polar orthorhombic (Pca21) HfO2 with In on 6.25% of the cation sites and Ta on 6.25% of the cation sites, stress-free, one quasi-random Hf28In2Ta2O64 cell, single domain, axis 1 the long one and 3 along the polarization as counted from fluorite / GGA-PBEsol (remark: not checked against measurements) / piezoelectric stress constant e33: -1.37 C m⁻² / piezoelectric stress constant e31: -1.80 C m⁻² / piezoelectric stress constant e32: -1.39 C m⁻² / piezoelectric stress constant e15: -0.25 C m⁻² / piezoelectric stress constant e24: 0.67 C m⁻²
Zn and Si co-doped wurtzite GaN (25% and 25% of cation sites, respectively), stress-free, one quasi-random Ga24Zn12Si12N48 cell, single domain / GGA-PBEsol (remark: not checked against measurements) / piezoelectric stress constant e33: 0.78 C m⁻² / piezoelectric stress constant e31: -0.39 C m⁻² / piezoelectric stress constant e15: -0.28 C m⁻² / piezoelectric modulus e31,f of a laterally clamped film: -0.60 C m⁻²
Li and B co-doped wurtzite ZnO (4.17% and 4.17% of cation sites, respectively), stress-free, one quasi-random Zn44Li2B2O48 cell, single domain / LDA (remark: not checked against measurements) / piezoelectric stress constant e33: 1.26 C m⁻² / piezoelectric stress constant e31: -0.65 C m⁻² / piezoelectric stress constant e15: -0.52 C m⁻² / piezoelectric modulus e31,f of a laterally clamped film: -1.28 C m⁻²
polar orthorhombic (Pca21) Hf0.5Zr0.5O2 with Ge on 6.25% of the cation sites, (111) film at +1% biaxial strain, one quasi-random Hf15Zr15Ge2O64 cell, single domain, axis 1 the long one and 3 along the polarization as counted from fluorite / r2SCAN+rVV10 (remark: not checked against measurements) / piezoelectric stress constant e33: -1.89 C m⁻² / piezoelectric stress constant e31: -2.86 C m⁻² / piezoelectric stress constant e32: -1.93 C m⁻² / piezoelectric stress constant e15: -0.56 C m⁻² / piezoelectric stress constant e24: 0.72 C m⁻²
hexagonal wurtzite Al0.67Sc0.33N with a cation-site Mg fraction of 2.08% and an anion-site O fraction of 2.08%, stress-free, one quasi-random Al31Sc16MgN47O cell, single domain / LDA (remark: not checked against measurements) / piezoelectric stress constant e33: 3.02 C m⁻² / piezoelectric stress constant e31: -0.85 C m⁻² / piezoelectric stress constant e15: -0.25 C m⁻² / piezoelectric modulus e31,f of a laterally clamped film: -3.29 C m⁻²
polar orthorhombic (Pca21) HfO2 with Ca on 3.12% of the cation sites and compensating vacancies on 1.56% of the O sites, (001) film at -1% biaxial strain, one quasi-random Hf31CaO63 cell, single domain, axis 1 the long one and 3 along the polarization as counted from fluorite / r²SCAN (remark: not checked against measurements) / piezoelectric stress constant e33: -0.87 C m⁻² / piezoelectric stress constant e31: -1.15 C m⁻² / piezoelectric stress constant e32: -1.39 C m⁻² / piezoelectric stress constant e15: -0.14 C m⁻² / piezoelectric stress constant e24: 0.64 C m⁻²
Sr-doped polar orthorhombic ZrO2 (Pca2₁) with Sr on 3.12% of cation sites and charge-compensating vacancies on 1.56% of O sites, (001) film at -2% biaxial strain, one quasi-random Zr31SrO63 cell, single domain, axis 1 the long one and 3 along the polarization as counted from fluorite / LDA (remark: not checked against measurements; functionals disagree widely) / piezoelectric stress constant e33: -1.30 C m⁻²
wurtzite AlN with Zn on 8.33% of the cation sites and Zr on 8.33% of the cation sites, (0001) film at -3% biaxial strain, one quasi-random Al40Zn4Zr4N48 cell, single domain / r²SCAN (remark: not checked against measurements) / piezoelectric stress constant e33: 1.18 C m⁻² / piezoelectric stress constant e31: -0.83 C m⁻² / piezoelectric stress constant e15: -0.56 C m⁻² / piezoelectric modulus e31,f of a laterally clamped film: -1.19 C m⁻²